Calculations on Ru(hfac)2(CO)2 adsorbed on Ru(0001) precovered with 23.9 B per nm² (1.59 nm² cell, hfac: hexafluoroacetylacetonate) with r²SCAN+rVV10//rev-vdW-DF2 (remark: the same calculation in rev-vdW-DF2 missed its lab check on clean surfaces; the search may have missed a lower arrangement of the layer) yield a ΔE_ads (negative for stable adsorption) of -1.36 eV.